First-principles data

compound  system  functional  remark  result
the intermediate in the aqueous cleavage of the Ga-O bond of Ga(OH)2(H2O)-OGa(OH)2(H2O) (a cluster model of Ga2O3) by HF  3 further explicit waters, etchant at 1 mol/L, a path on which the metal first binds the new group; at this point: with the bond whole and a new group other than water on the metal  ωB97M-V/SMD//B3LYP-D4  -  Ga-O WBO (bond to leaving group) 0.50; IAO net charge q(Ga) of the central atom 1.43 e; q<sub>IAO</sub>(leaving O) -0.84 e; Wiberg index of the Ga–F bond just formed 0.57
the first transition state in the aqueous cleavage of the Ga-O bond of Ga(OH)F(H2O)-OGa(OH)2(H2O) (a cluster model of Ga2O3) by HF with H3O⁺  3 further explicit waters, etchant at 1 mol/L, its parts already together, a path on which the metal first binds the new group; at this point: Ga-F forms  ωB97M-V/SMD//B3LYP-D4  -  Ga-O WBO (bond to leaving group) 0.47; IAO net charge q(Ga) of the central atom 1.41 e; q<sub>IAO</sub>(leaving O) -0.81 e; Wiberg bond index (WBI) for the incipient Ga–F bond 0.09
transition state in the aqueous cleavage of the Ga-O bond of GaF2(H2O)-OGa(OH)2(H2O) (a cluster model of Ga2O3) by water  3 further explicit waters, in pure water, hydrolysis; at this point: Ga-O breaks  ωB97M-V/SMD//B3LYP-D4  -  Ga-O WBO (bond to leaving group) 0.08; IAO net charge q(Ga) of the central atom 1.42 e; q<sub>IAO</sub>(leaving O) -0.85 e
first transition state in the aqueous cleavage of the Ga-O bond of Ga(OH)2(H2O)-OGa(OH)2(H2O) (a cluster model of Ga2O3) by two HF  3 further explicit waters, etchant at 1 mol/L, its parts already together, a path on which the metal first binds the new group; at this point: Ga-F forms  ωB97M-V/SMD//B3LYP-D4  -  Ga-O WBO (bond to leaving group) 0.55; IAO net charge q(Ga) of the central atom 1.42 e; q<sub>IAO</sub>(leaving O) -0.83 e; Wiberg bond index (WBI) for the incipient Ga–F bond 0.12
the first transition state in the aqueous cleavage of the Ga-O bond of Ga(OH)2(H2O)-OIn(OH)2(H2O) (a cluster model of an oxide of In, Ga, Zn or Sn, such as IGZO or ITO) by HF2⁻  3 further explicit waters, etchant at 1 mol/L, a path on which the metal first binds the new group; at this point: Ga-F forms  ωB97M-V/SMD//B3LYP-D4  -  Ga-O WBO (bond to leaving group) 0.51; IAO net charge q(Ga) of the central atom 1.32 e; q<sub>IAO</sub>(leaving O) -0.87 e; Wiberg bond index (WBI) for the incipient Ga–F bond 0.18
TS2 (GaF<sub>2</sub>(H<sub>2</sub>O)-OGa(OH)<sub>2</sub>(H<sub>2</sub>O) + H<sub>3</sub>PO<sub>4</sub>, Ga–O cleavage, Ga<sub>2</sub>O<sub>3</sub> cluster model, aq.)  3 further explicit waters, etchant at 1 mol/L, a path on which the metal first binds the new group; at this point: 3 H transfers  ωB97M-V/SMD//B3LYP-D4  -  Ga-O WBO (bond to leaving group) 0.41; IAO net charge q(Ga) of the central atom 1.36 e; q<sub>IAO</sub>(leaving O) -0.81 e
the intermediate in the aqueous cleavage of the Ga-O bond of Ga(OH)2(H2O)-OGa(OH)2(H2O) (a cluster model of Ga2O3) by H2SO4  3 further explicit waters, etchant at 1 mol/L, its parts already together, a path on which the metal first binds the new group; at this point: with the bond whole and a new group other than water on the metal  ωB97M-V/SMD//B3LYP-D4  -  Ga-O WBO (bond to leaving group) 0.49; IAO net charge q(Ga) of the central atom 1.35 e; q<sub>IAO</sub>(leaving O) -0.81 e
the intermediate in the aqueous cleavage of the Ga-O bond of Ga(OH)2(H2O)-OSn(OH)3 (a cluster model of an oxide of In, Ga, Zn or Sn, such as IGZO or ITO) by HCl  3 further explicit waters, etchant at 1 mol/L, its parts already together, a path on which the metal first binds the new group; at this point: with the bond whole and a new group other than water on the metal  ωB97M-V/SMD//B3LYP-D4  -  Ga-O WBO (bond to leaving group) 0.49; IAO net charge q(Ga) of the central atom 1.23 e; q<sub>IAO</sub>(leaving O) -0.84 e; Wiberg index of the Ga–Cl bond just formed 0.88
the second transition state in the aqueous cleavage of the Ga-O bond of Ga(OH)F(H2O)-OGa(OH)2(H2O) (a cluster model of Ga2O3) by F⁻  3 further explicit waters, etchant at 1 mol/L, a path on which the metal first binds the new group; at this point: Ga-O breaks  ωB97M-V/SMD//B3LYP-D4  -  Ga-O WBO (bond to leaving group) 0.11; IAO net charge q(Ga) of the central atom 1.40 e; q<sub>IAO</sub>(leaving O) -0.84 e
intermediate in the aqueous cleavage of the Ga-O bond of Ga(OH)2(H2O)-OIn(OH)2(H2O) (a cluster model of an oxide of In, Ga, Zn or Sn, such as IGZO or ITO) by H3PO4  3 further explicit waters, etchant at 1 mol/L, a path on which the metal first binds the new group; at this point: with the bond whole and a new group other than water on the metal  ωB97M-V/SMD//B3LYP-D4  -  Ga-O WBO (bond to leaving group) 0.52; IAO net charge q(Ga) of the central atom 1.37 e; q<sub>IAO</sub>(leaving O) -0.86 e
the third transition state in the aqueous cleavage of the Ga-O bond of Ga(OH)2(H2O)-OGa(OH)2(H2O) (a cluster model of Ga2O3) by HO2⁻ (keeping its O-O bond)  3 further explicit waters, etchant at 1 mol/L, a path on which the metal first binds the new group; at this point: 2 H transfers  ωB97M-V/SMD//B3LYP-D4  -  Ga-O WBO (bond to leaving group) 0.63; IAO net charge q(Ga) of the central atom 1.32 e; q<sub>IAO</sub>(leaving O) -0.96 e
third transition state in the aqueous cleavage of the Ga-O bond of Ga(OH)2(H2O)-OGa(OH)2(H2O) (a cluster model of Ga2O3) by two HF  3 further explicit waters, etchant at 1 mol/L, its parts already together, a path on which the metal first binds the new group; at this point: Ga-O breaks  ωB97M-V/SMD//B3LYP-D4  -  Ga-O WBO (bond to leaving group) 0.10; IAO net charge q(Ga) of the central atom 1.42 e; q<sub>IAO</sub>(leaving O) -0.85 e
first activated complex formed as H<sub>3</sub>PO<sub>4</sub> splits the gallium–oxygen bond of Ga(OH)<sub>2</sub>(H<sub>2</sub>O)-OGa(OH)<sub>2</sub>(H<sub>2</sub>O) (a cluster mimicking Ga<sub>2</sub>O<sub>3</sub>) in aqueous solution  3 further explicit waters, etchant at 1 mol/L, a path on which the metal first binds the new group; at this point: Ga-O forms  ωB97M-V/SMD//B3LYP-D4  -  Ga-O WBO (bond to leaving group) 0.50; IAO net charge q(Ga) of the central atom 1.39 e; q<sub>IAO</sub>(leaving O) -0.82 e; Wiberg bond index (WBI) for the incipient Ga–O bond 0.11
first transition state in the aqueous cleavage of the Ga-O bond of Ga(OH)2(H2O)-OSn(OH)3 (a cluster model of an oxide of In, Ga, Zn or Sn, such as IGZO or ITO) by HF  3 further explicit waters, etchant at 1 mol/L, a path on which the metal first binds the new group; at this point: Ga-F forms and H transfer  ωB97M-V/SMD//B3LYP-D4  -  Ga-O WBO (bond to leaving group) 0.52; IAO net charge q(Ga) of the central atom 1.38 e; q<sub>IAO</sub>(leaving O) -0.83 e; Wiberg bond index (WBI) for the incipient Ga–F bond 0.15
the first intermediate in the aqueous cleavage of the Ga-O bond of Ga(OH)2(H2O)-OSi(OH)3 (a cluster model of a silicate of Ga) by HF2⁻  3 further explicit waters, etchant at 1 mol/L, a path on which the metal first binds the new group; at this point: with the bond whole and a new group other than water on the metal  ωB97M-V/SMD//B3LYP-D4  -  Ga-O WBO (bond to leaving group) 0.64; IAO net charge q(Ga) of the central atom 1.43 e; q<sub>IAO</sub>(leaving O) -1.03 e; Wiberg index of the Ga–F bond just formed 0.59
the first transition state in the aqueous cleavage of the Ga-O bond of Ga(OH)F(H2O)-OGa(OH)2(H2O) (a cluster model of Ga2O3) by H3PO4  3 further explicit waters, etchant at 1 mol/L, a path on which the metal first binds the new group; at this point: Ga-O forms and H transfer  ωB97M-V/SMD//B3LYP-D4  -  Ga-O WBO (bond to leaving group) 0.49; IAO net charge q(Ga) of the central atom 1.40 e; q<sub>IAO</sub>(leaving O) -0.82 e; Wiberg bond index (WBI) for the incipient Ga–O bond 0.14
first intermediate in the aqueous cleavage of the Ga-O bond of [Ga(OH)3-OSi(OH)3]⁻ (a cluster model of a silicate of Ga) by HF2⁻  3 further explicit waters, etchant at 1 mol/L, a path on which the metal first binds the new group; at this point: with the bond whole and a new group other than water on the metal  ωB97M-V/SMD//B3LYP-D4  continuum solvation is poor at so high a charge  Ga-O WBO (bond to leaving group) 0.61; IAO net charge q(Ga) of the central atom 1.36 e; q<sub>IAO</sub>(leaving O) -1.03 e; Wiberg index of the Ga–F bond just formed 0.52
second transition state in the aqueous cleavage of the Ga-O bond of Ga(OH)2(H2O)-OIn(OH)2(H2O) (a cluster model of an oxide of In, Ga, Zn or Sn, such as IGZO or ITO) by HF with H3O⁺  3 further explicit waters, etchant at 1 mol/L, its parts already together, a path on which the metal first binds the new group; at this point: H transfer  ωB97M-V/SMD//B3LYP-D4  -  Ga-O WBO (bond to leaving group) 0.28; IAO net charge q(Ga) of the central atom 1.39 e; q<sub>IAO</sub>(leaving O) -0.72 e
transition state in the aqueous cleavage of the Ga-O bond of [Ga(H2O)5-OH2]³⁺ by water  3 further explicit waters, in pure water, water exchange; at this point: Ga-O breaks  ωB97M-V/SMD//B3LYP-D4  continuum solvation is poor at so high a charge  Ga-O WBO (bond to leaving group) 0.09; IAO net charge q(Ga) of the central atom 1.44 e; q<sub>IAO</sub>(leaving O) -0.73 e
initial intermediate in aqueous-phase Ga–O bond breaking by HF<sub>2</sub>⁻ in the Ga(OH)F(H<sub>2</sub>O)–OGa(OH)<sub>2</sub>(H<sub>2</sub>O) cluster model of Ga<sub>2</sub>O<sub>3</sub>  3 further explicit waters, etchant at 1 mol/L, a path on which the metal first binds the new group; at this point: with the bond whole and a new group other than water on the metal  ωB97M-V/SMD//B3LYP-D4  -  Ga-O WBO (bond to leaving group) 0.40; IAO net charge q(Ga) of the central atom 1.36 e; q<sub>IAO</sub>(leaving O) -0.83 e
first transition state in the aqueous cleavage of the Ga-O bond of Ga(OH)2(H2O)-OSn(OH)3 (a cluster model of an oxide of In, Ga, Zn or Sn, such as IGZO or ITO) by oxalic acid  3 further explicit waters, etchant at 1 mol/L, a path on which the metal first binds the new group; at this point: Ga-O forms  ωB97M-V/SMD//B3LYP-D4  -  Ga-O WBO (bond to leaving group) 0.54; IAO net charge q(Ga) of the central atom 1.40 e; q<sub>IAO</sub>(leaving O) -0.84 e; Wiberg bond index (WBI) for the incipient Ga–O bond 0.06
intermediate in the aqueous cleavage of the Ga-O bond of Ga(OH)2(H2O)-OGa(OH)2(H2O) (a cluster model of Ga2O3) by HF with H3O⁺  3 further explicit waters, etchant at 1 mol/L, its parts already together, a path on which the metal first binds the new group; at this point: with the bond whole and a new group other than water on the metal  ωB97M-V/SMD//B3LYP-D4  -  Ga-O WBO (bond to leaving group) 0.43; IAO net charge q(Ga) of the central atom 1.37 e; q<sub>IAO</sub>(leaving O) -0.82 e; Wiberg index of the Ga–F bond just formed 0.53
second intermediate in the aqueous cleavage of the Ga-O bond of Ga(OH)2(H2O)-OGa(OH)2(H2O) (a cluster model of Ga2O3) by H2O2 (keeping its O-O bond)  3 further explicit waters, etchant at 1 mol/L, a path on which the metal first binds the new group; at this point: with the bond whole and a new group other than water on the metal  ωB97M-V/SMD//B3LYP-D4  -  Ga-O WBO (bond to leaving group) 0.48; IAO net charge q(Ga) of the central atom 1.37 e; q<sub>IAO</sub>(leaving O) -0.84 e
intermediate state in Ga-O bond cleavage by HBr(aq) in Ga<sub>2</sub>O<sub>3</sub> modeled as the cluster Ga(OH)<sub>2</sub>(H<sub>2</sub>O)-OGa(OH)<sub>2</sub>(H<sub>2</sub>O)  3 further explicit waters, etchant at 1 mol/L, its parts already together, a path on which the metal first binds the new group; at this point: with the bond whole and a new group other than water on the metal  ωB97M-V/SMD//B3LYP-D4  -  Ga-O WBO (bond to leaving group) 0.49; IAO net charge q(Ga) of the central atom 1.17 e; q<sub>IAO</sub>(leaving O) -0.83 e; Wiberg index of the Ga–Br bond just formed 0.87
intermediate state in Ga-O bond cleavage by HF(aq) in Ga<sub>2</sub>O<sub>3</sub> modeled as the cluster Ga(OH)F(H<sub>2</sub>O)-OGa(OH)<sub>2</sub>(H<sub>2</sub>O)  3 further explicit waters, etchant at 1 mol/L, a path on which the metal first binds the new group; at this point: with the bond whole and a new group other than water on the metal  ωB97M-V/SMD//B3LYP-D4  -  Ga-O WBO (bond to leaving group) 0.40; IAO net charge q(Ga) of the central atom 1.37 e; q<sub>IAO</sub>(leaving O) -0.83 e
transition state in the aqueous cleavage of the Ga-O bond of [Ga(OH)3-OSi(OH)3]⁻ (a cluster model of a silicate of Ga) by OH⁻  3 further explicit waters, etchant at 1 mol/L, hydrolysis; at this point: Ga-O breaks  ωB97M-V/SMD//B3LYP-D4  continuum solvation is poor at so high a charge  Ga-O WBO (bond to leaving group) 0.16; IAO net charge q(Ga) of the central atom 1.29 e; q<sub>IAO</sub>(leaving O) -1.08 e
the first transition state in the aqueous cleavage of the Ga-O bond of Ga(OH)2(H2O)-OZn(OH)(H2O)2 (a cluster model of an oxide of In, Ga, Zn or Sn, such as IGZO or ITO) by HCl  3 further explicit waters, etchant at 1 mol/L, its parts already together, a path on which the metal first binds the new group; at this point: Ga-Cl forms  ωB97M-V/SMD//B3LYP-D4  -  Ga-O WBO (bond to leaving group) 0.55; IAO net charge q(Ga) of the central atom 1.29 e; q<sub>IAO</sub>(leaving O) -0.96 e; Wiberg bond index (WBI) for the incipient Ga–Cl bond 0.13